DFT results

Task: estimate the PET-OMat-S (machine-learned potential) result for orthorhombic ZrTiTa2Mo6 (Amm2) ((001) biaxial strain, ε∥ = -1.5%, ε⊥ = 0).
Answer: energy relative to the unstrained cell 10.12 meV/atom and mean in-plane stress, positive in tension -6.647 GPa

Q: What does optB88-vdW give for MgLaAg2Al (I-4m2)?
A: The energy of formation is -0.32 eV per atom.

Task: estimate the PBEsol result for tetragonal CaRh2GaSi (I4mm).
Answer: density of states within about 0.2 eV of the Fermi level 0.411 states/eV per atom, shear modulus (Hill average) 57.60 GPa, Young's modulus (Hill average) 148.3 GPa, elastic constant C11 187.7 GPa, elastic constant C12 93.96 GPa and elastic constant C13 80.44 GPa

Task: estimate the HSE06 result for BaSrTe2 (R-3m) (+3% uniaxial strain along [11-20]).
Answer: calculated smallest direct gap 2.868 eV, energy relative to the unstrained cell 4.433 meV/atom and uniaxial stress, positive in tension 1.192 GPa

Task: estimate the r2SCAN result for tetragonal YMoGe (P4/nmm) (lattice fixed to that of YTaGe) (remark: doubtful).
Answer: lowest optical phonon at the zone centre (negative if imaginary) 57.27 cm⁻¹

Q: What does r2SCAN give for monoclinic Cu2CdSiTe3S (Cm) (remark: doubtful)?
A: The mean electron mass is 0.24 electron masses.

Q: What does r2SCAN give for tetragonal LiZn2AlSe4 (I-42m)?
A: The mean electron mass is 0.19 electron masses.

Task: estimate the LDA result for Na2TlPSe4 (I-42m).
Answer: mean electron mass 0.70 electron masses

Q: What does HSE06 give for orthorhombic YNi2GeSb (Fmm2)?
A: The volume is 17.5 Å³ per atom.

Q: What does MACE-MPA-0 (machine-learned potential) give for α-tantalum hemicarbide (P-3m1) ((11-20)-plane biaxial strain: -0.8%)?
A: The energy relative to the unstrained cell is 3.227 meV/atom and the mean in-plane stress, positive in tension is -4.752 GPa.

Q: What does RS-DDH give for YScF6 (Fm-3m) (on the lattice of YGaF6)?
A: The calculated smallest direct gap is 12.59 eV.

Q: What does HSE06 give for monoclinic ZnMoO4 (zinc molybdate) (P2_1/c)?
A: The lowest optical phonon at the zone centre (negative if imaginary) is 10.82 cm⁻¹.

Task: estimate the LDA result for trigonal Tl3In5S4 (P3m1) (remark: doubtful: it includes the strain energy of another functional's geometry).
Answer: energy of mixing from In2S and Tl2S in the P-3m1 structure -0.640 meV/atom

In the lab, ZnGeP2 (I-42d) shows a band gap of 2.2 eV (chalcopyrite, 298 K).
Task: estimate the r2SCAN result for chalcopyrite-type zinc germanium phosphide.
Answer: calculated band gap 1.43 eV

Task: estimate the HSE06 result for orthorhombic Be4ZrTi (Immm) ((001)-plane biaxial strain: +1%).
Answer: volume 12.6 Å³ per atom

Q: What does evGW0@r2SCAN give for monoclinic K3NaC4N4 (Pm)?
A: The calculated band gap is 9.83 eV.

Task: estimate the HSE06 result for tetragonal SrLa2AlC (P4/mmm).
Answer: elastic constant C33 90.93 GPa, elastic constant C44 29.24 GPa, Poisson's ratio (Hill average) 0.265, longitudinal speed of sound in a polycrystal 4.290 km/s, transverse speed of sound in a polycrystal 2.425 km/s and elastic Debye temperature 261.2 K

Task: estimate the HSE06 result for tetragonal NbW2Au3 (P4/mmm).
Answer: calculated band gap 0.00 eV

Q: What does LDA give for orthorhombic CsRbLi2I4 (Imm2)?
A: The calculated smallest direct gap is 3.418 eV.

Q: What does PBEsol give for monoclinic Y6AlGaSe4 (C2/m)?
A: The density of states within about 0.4 eV of the Fermi level is 0.281 states/eV per atom.

Q: What does PBEsol give for orthorhombic SrZn2GaSn (Imm2)?
A: The density is 6.306 g/cm³, the mean distance to the nearest neighbour is 2.712 Å, the lattice constant a is 4.317 Å, the lattice constant b is 4.394 Å, the lattice constant c is 11.29 Å and the mean distance from the Zn site to its first shell of neighbours is 2.790 Å.

Q: What does r2SCAN give for hexagonal YRh2Zn3 (P6/mmm)?
A: The density is 8.237 g/cm³, the mean distance to the nearest neighbour is 2.645 Å, the lattice constant a is 5.250 Å, the lattice constant c is 4.145 Å and the mean distance from the Rh site to its 6 nearest neighbours is 2.568 Å.

Task: estimate the HSE06 result for orthorhombic WRuCoNi (Pmmm) ((001)-plane biaxial strain: +3%).
Answer: density of states within about 0.2 eV of the Fermi level 0.439 states/eV per atom, spin polarisation near the Fermi level 19.69 %, largest spin moment on one atom 2.024 μB, energy relative to the unstrained cell 22.11 meV/atom and mean in-plane stress, positive in tension 9.001 GPa

Q: What does r2SCAN give for rhombohedral GeCd2Zn3O6 (R3)?
A: The mean electron mass is 2.02 electron masses.